Computed values

C$_{13}$H$_{24}$ClNO (P-1); r2SCAN with spin–orbit coupling; energy separation of the spin-split valence bands 0.00 meV; spin-splitting coefficient α$_{VB}$ 0.00 eV Å; conduction-band spin splitting 0.00 meV; linear spin-splitting coefficient of the conduction band 0.00 eV Å
Cd$_{4}$Ge$_{5}$HLiO$_{15}$ (P-1); DFT (r2SCAN); Pugh's ratio B/G 2.48; v$_{l}$ 5.07 km/s; transverse sound velocity 2.59 km/s; average elastic wave velocity v$_{m}$ 2.91 km/s; Θ$_{D}$ 370 K; minimum phonon thermal conductivity 1.0 W/(m·K)
Co$_{9}$FeNb$_{2}$ (P4/mmm); DFT (r2SCAN); unscreened Drude plasma energy 3.44 eV; lowest principal unscreened plasma frequency 2.76 eV; lowest plasmon energy ħω_pl 15.94 eV; −ε$_{1}$/ε$_{2}$ at 633 nm 0.02; total solar absorptance of an opaque surface 36 %; luminous transmittance T$_{lum}$ for a 10 nm thin film 11 %
ClF$_{5}$Mn$_{3}$ (Cmmm); hybrid DFT (HSE06); maximum absolute local magnetic moment on Mn (atomic-sphere integration) 4.31 μB
Cu$_{4}$Hf$_{2}$ScSi$_{4}$ (Immm); DFT (r2SCAN); real dielectric function ε$_{1}$(633 nm) 9.3; imaginary permittivity ε″ at 633 nm 22
Cl$_{6}$HgNpPb (P-31c); r2SCAN+rVV10; average net Bader charge per Pb atom 1.36 e; average net Bader charge per Hg atom 0.08 e; average net Bader charge per Np atom 2.30 e; average net Bader charge per Cl atom -0.62 e
CuGaRuSc (F-43m); DFT (r2SCAN); spectral reflectance R(λ) at 450 nm 47 %; spectral reflectance R(λ) at 550 nm 45 %; spectral reflectance R(λ) at 633 nm 41 %; spectral reflectance R(λ) at 650 nm 42 %
BiAlTaO6 (P312); DFT (r2SCAN); DOS(E$_{F}$) 0.31 per eV per atom
Ga$_{2}$O$_{9}$Y$_{4}$ (P2$_{1}$/c); DFT (r2SCAN); electron occupation of the 2p subshell per oxygen atom 5.0; mean energy of the filled oxygen 2p states measured from the valence band edge -1.62 eV
Al$_{6}$NiSi$_{4}$Y$_{2}$ (R-3m); DFT (r2SCAN); CIE L* 75; CIE a* 4; yellowness (b*) 3; CIELAB chroma 6
In$_{2}$Pt$_{2}$Sr (P2$_{1}$/m); DFT (r2SCAN); minimum platinum–indium bond distance d$_{min}$ 2.67 Å; minimum strontium–platinum bond distance d$_{min}$ 3.10 Å
CdCeTl (P6$_{3}$/mmc); DFT (r2SCAN); minimum cadmium–thallium bond distance d$_{min}$ 2.90 Å; minimum cerium–cadmium bond distance d$_{min}$ 3.45 Å
Cl$_{6}$Eu$_{2}$K (P-31m); r2SCAN+rVV10; main component V$_{zz}$ of the EFG tensor at K 0.46 ×10²¹ V/m²; η$_{Q}$(K) 0.00; modulus of the potassium nuclear quadrupole coupling e²Qq/h 0.666 MHz; highest pure quadrupole resonance frequency of potassium 0.333 MHz; main component V$_{zz}$ of the EFG tensor at Cl -2.93 ×10²¹ V/m²; η$_{Q}$(Cl) 0.09
AmFrSe$_{3}$Zn (Cmcm); r2SCAN+rVV10; main component V$_{zz}$ of the EFG tensor at Fr 13.0 ×10²¹ V/m²; η$_{Q}$(Fr) 0.70; main component V$_{zz}$ of the EFG tensor at Zn -3.71 ×10²¹ V/m²; η$_{Q}$(Zn) 0.04; modulus of the zinc nuclear quadrupole coupling e²Qq/h 10.9 MHz; highest pure quadrupole resonance frequency of zinc 3.28 MHz
Cu$_{2}$F$_{8}$Tl (I422); DFT (r2SCAN); abs(m$_{spin}$) on Cu (SOC) 0.39 μB; spin contribution to the total magnetic moment with SOC 1.00 μB per formula unit
CrF$_{6}$FrZn (Imma); r2SCAN+U; main component V$_{zz}$ of the EFG tensor at Cr 3.61 ×10²¹ V/m²; η$_{Q}$(Cr) 0.11; modulus of the chromium nuclear quadrupole coupling e²Qq/h 13.1 MHz; highest pure quadrupole resonance frequency of chromium 6.56 MHz